{"compound": "ScSbSeTe2", "space_group": "P1, #1", "system": "neutral Sc vacancy (V_{Sc}) (site 3 of 3), 30-atom supercell, referenced to the pure elements", "method": "PET-OMAD-S+D3(BJ) (machine-learned potential)", "remark": "doubtful: the cell, or its vacuum, may be too small for this result", "E_form [eV]": 4.54}
{"compound": "Zr2PtGa2", "space_group": "P4/mbm", "system": "neutral Pt vacancy, 30-atom cell, from the pure elements", "method": "DFT-HSE06", "remark": "doubtful: it includes the strain energy of another functional's geometry", "E_form [eV]": 4.52}